Simulation summary

With r2SCAN+rVV10, we obtain for the etch step (*Ge)(*Si)(*SiH)SiH + HCl(g) → (*Si)(*SiH)SiHCl + *GeH (HCl breaking the Si-Ge back bond; Ge in place of one of the site's Si neighbours) on dimer-reconstructed Si(100)-(2×1) surface with each dimer atom capped by one H (1.18 nm² cell) (remark: this method missed its lab check on barriers; a lower path may exist) an intrinsic barrier from the adsorbed state of 1.36 eV, an apparent activation barrier relative to the separated reactants of 1.19 eV, a backward reaction barrier of 1.27 eV and an overall barrier (largest rise from any state to a later one) of 1.36 eV.
Calculations on an O atom (bonded to 2 Ga and 1 Zn; 3.34 Å from the defect) at an O vacancy holding one H (charge -1; as H on metal; the missing O was bonded to 1 Ga and 3 Zn; nearest metals Zn at 2.0 Å, Ga at 2.0 Å, In at 2.1 Å, Zn at 2.8 Å and Ga at 2.9 Å) in amorphous InGaZnO₄ cooled from the melt at 3 K/ps with r2SCAN meta-GGA (remark: such values missed their lab check; a learned potential made the glass; metals trap two of the electrons, and in HSE06 such forms are almost never as stable as charge +1) yield a ¹⁷O quadrupole coupling C_Q (eQV_zz/h) of 5.06 MHz and an electric-field-gradient (EFG) asymmetry η of 0.47.
With r2SCAN with semicore states, we obtain for an O atom (bonded to 1 In, 1 Ga and 2 Zn at 1.84 to 2.62 Å) in amorphous mixed oxide of indium, gallium and zinc in the atomic proportions 1:3:2 (defect-free, quenched sample 5) (remark: such values missed their lab check; a learned potential made the glass) a ¹⁷O quadrupole coupling C_Q (eQV_zz/h) of -2.81 MHz.
Calculations on an O atom (bonded to 4 In; 3.62 Å from the defect) at interstitial H (charge -1; as a hydroxyl; nearest metals Zn at 2.0 Å, In at 2.4 Å, In at 2.7 Å, In at 2.7 Å and In at 3.0 Å) in amorphous In-Zn-O with In:Zn = 1:1 with r2SCAN meta-GGA (remark: such values missed their lab check; a learned potential made the glass; metals trap two of the electrons, and in HSE06 such forms are almost never as stable as charge +1; the sign means little, as η is near 1) yield a ¹⁷O quadrupole coupling C_Q (eQV_zz/h) of 2.74 MHz and an electric-field-gradient (EFG) asymmetry η of 0.97.
With transition-state theory on optB88-vdW//r2SCAN+rVV10, we obtain for the reaction N-H* + ZrCl4 → N-ZrCl3* + HCl on amorphous Si₃N₄ film surface with NH₂ and NH site densities of 4.3 and 4.3 nm⁻², respectively (1.16 nm² cell, gas at 10 Pa) (remark: r2SCAN+rVV10 missed its lab check on sticking probabilities; an unconfirmed saddle; its edge-sharing tetrahedra may be unusually reactive; one patch of a glass that a learned potential made; the slab has a lower form; with estimated vibrations) a lg(r_net / s⁻¹) per site, competing pathways excluded, T = 150 °C of -0.2, a lg(r_net / s⁻¹) per site, competing pathways excluded, T = 250 °C of 2.4, a lg(r_net / s⁻¹) per site, competing pathways excluded, T = 350 °C of 3.8 and a lg(r_net / s⁻¹) per site, competing pathways excluded, T = 450 °C of 4.0.
With HSE06 hybrid DFT, we obtain for a Ga atom (bonded to 1 H at 1.83 Å and 4 N at 1.99 to 2.04 Å; bonded to the added H; 6.1 Å into the Al0.25Ga0.75N from the interface at the N face (000-1) of GaN) at interstitial H (charge -1; 5.4 Å into the Al0.25Ga0.75N from the interface at the N face (000-1) of GaN) in a stack of Al₀.₂₅Ga₀.₇₅N coherently grown on (0001)-oriented GaN (remark: one small model of the interface; the alloy is an ordered stand-in) an IAO partial charge on Ga in the ground state of 0.82 e.
With r2SCAN+rVV10, we obtain for Ca+Zr co-substituted AlN in the zinc blende structure (cation site fractions: Ca 4.17%, Zr 4.17%) (stress-free, one quasi-random Al44Ca2Zr2N48 cell) an average QTAIM atomic charge of Al of 2.49 e, an average QTAIM atomic charge of Zr of 2.27 e, an average QTAIM atomic charge of Ca of 1.40 e and an average QTAIM atomic charge of N of -2.43 e.
With PBE0-D3(BJ), we obtain for the gas-phase reaction GeMe2(OMe)2 → GeMe2(OMe) + OMe (remark: not checked against measurements) a bond dissociation enthalpy at 298 K of 370.9 kJ/mol and a reaction entropy ΔSr (298 K, 1 bar) of 181 J/(mol K).